Calculated properties

Formula; System; Theory; Remark; Result
borophosphosilicate glass with three B and two P to 14 Si (modelled as Si28B6P4O75); reaction P-O + HCl → P-Cl + H-O of one molecule with one P-O bond, at one 1.57 Å bond picked for a low transition state, with the attacked P bonded to 4 O, and the leaving O to 1 P and 1 Si at an angle of 151° to the bond; r2SCAN+rVV10; the glass is a bond-switching model; "zero-point vibrational energy correction for the pre-reactive complex with respect to the separated molecule and glass 0.05 eV; ZPE-corrected minus uncorrected reaction energy (both measured from the free gas and the empty glass) 0.14 eV"
Si₂₇C₁₈O₄₅H₅₄ model of porous organosilicate glass (SiCOH) with two methyls for every three silicon atoms; reaction Si-O + H2S → Si-SH + H-O of one molecule with one Si-O bond, one bond chosen for a low TS, 1.63 Å long, coordination 3 O + 1 C at the attacked Si and 2 Si at the leaving O, angle at that O 144°; r2SCAN+rVV10; the glass is a bond-switching model; "zero-point vibrational energy correction for the pre-reactive complex with respect to the separated molecule and glass 0.06 eV; ZPE-corrected minus uncorrected reaction energy (both measured from the free gas and the empty glass) 0.12 eV"
GeS₂ (amorphous); reaction Ge-S + HCl → Ge-Cl + H-S of one molecule with one Ge-S bond, one scissile bond of 2.34 Å selected for a low-lying transition state, with 2 S around the target Ge and 2 Ge around the leaving S, whose other bond is at 83° to it; r2SCAN+rVV10; a learned potential made the glass; "zero-point vibrational energy correction for the pre-reactive complex with respect to the separated molecule and glass 0.04 eV; ZPE(TS) − ZPE(free gas) − ZPE(empty glass) -0.03 eV; ZPE-corrected minus uncorrected reaction energy (both measured from the free gas and the empty glass) 0.06 eV"
Hf₂Si₂O₅N₂ (amorphous); reaction Si-O + HBr → Si-Br + H-O of one molecule with one Si-O bond, at one 1.6 Å bond picked for a low transition state and for a low product, with the attacked Si bonded to 3 O and 1 N, and the leaving O to 1 Si and 1 Hf at an angle of 137° to the bond; r2SCAN+rVV10; "a learned potential made the glass; other bonds change too"; zero-point vibrational energy correction for the pre-reactive complex with respect to the separated molecule and glass 0.06 eV